Simulation summary

| Crystal | System | Theory | Remark | Result |
|---|---|---|---|---|
| dried amorphous SiO₂ surface exposing strained Si sites (free OH density 1.4 nm⁻²) | reaction HfCl4 → HfCl3* + Cl* at a full inhibitor layer of (dimethylamino)trimethylsilane (bound by SiMe3(NMe2) → SiC3H9* + C2H6N*; 0.7 per nm²), 1.45 nm² cell, gas at 10 Pa | transition-state theory on rev-vdW-DF2//r²SCAN+rVV10 | not checked against measurements; one patch of a glass that a learned potential made; the product can fall back, so it assumes a further step that takes 1 s; the slab has a lower form; with estimated vibrations | log10 of the net rate per site in s⁻¹, ignoring competing reactions (150 °C) -1.8; log10 of the net rate per site in s⁻¹, ignoring competing reactions (250 °C) -2.9; log10 of the net rate per site in s⁻¹, ignoring competing reactions (350 °C) -4.5 |
| pristine (100) surface of TiN | reaction SiMe2(C2H4CF3)(NMe2) → C7H15F3NSi* + H* (by C-H scission, with the H going to the surface's N; SiMe2(C2H4CF3)(NMe2) = (dimethylamino)dimethyl(3,3,3-trifluoropropyl)silane), 1.16 nm² cell, gas at 10 Pa | transition-state theory on r²SCAN+rVV10 | this method missed its lab check on sticking probabilities; crowded by its periodic images; the product can fall back, so it assumes a further step that takes 1 s; with estimated vibrations | log10 of the net rate per site in s⁻¹, ignoring competing reactions (150 °C) -9.8; log10 of the net rate per site in s⁻¹, ignoring competing reactions (250 °C) -11.2; log10 of the net rate per site in s⁻¹, ignoring competing reactions (350 °C) -12.2; log10 of the net rate per site in s⁻¹, ignoring competing reactions (450 °C) -12.9 |
| a-HfO₂ with 6.7 F/nm² | reaction HfCp(NMe2)3 → Hf(C5H5)(NMe2)2* + NMe2* (HfCp(NMe2)3 = (cyclopentadienyl)tris(dimethylamido)hafnium), 1.19 nm² cell, gas at 10 Pa | transition-state theory on optB88-vdW//r²SCAN+rVV10 | r2SCAN+rVV10 missed its lab check on sticking probabilities; a higher saddle may lie on the way; no saddle was found; one patch of a glass that a learned potential made; the product can fall back, so it assumes a further step that takes 1 s; the slab has a lower form | log10 of the net rate per site in s⁻¹, ignoring competing reactions (150 °C) 4.1; log10 of the net rate per site in s⁻¹, ignoring competing reactions (250 °C) 4.0; log10 of the net rate per site in s⁻¹, ignoring competing reactions (350 °C) 1.6; log10 of the net rate per site in s⁻¹, ignoring competing reactions (450 °C) -1.0 |